Calculations on Co substituting for Ti in rutile titanium dioxide (P4_2/mnm) (charge -1, spin 2, about D2h symmetry, nucleus: Ti with 6 O at 1.90 to 1.99 Å, 2.93 Å from the atom with the most spin, mean of 2 alike) with r2SCAN on HSE06 geometries (remark: hardly checked against measurements for such a metal; the ground state is unsure; in a test radical the isotropic part was over 25% off the all-electron value) yield an isotropic hyperfine parameter a for ⁴⁷Ti of 0.56 MHz and a dipolar hyperfine constant T for ⁴⁷Ti (A∥ = a_iso + 2T) of -0.15 MHz.
Calculations on Mo substituting for Ti in tetragonal strontium titanate (charge +1, spin 1/2, about C1 symmetry, nucleus: Ti with 6 O at 1.89 to 2.02 Å, 3.92 Å from the atom with the most spin) with r2SCAN on HSE06 geometries (remark: hardly checked against measurements for such a metal; some of the distortion may be the host's own; in a test radical the isotropic part was over 25% off the all-electron value) yield an isotropic hyperfine parameter a for ⁴⁷Ti of 1.26 MHz and a dipolar hyperfine constant T for ⁴⁷Ti (A∥ = a_iso + 2T) of 0.75 MHz.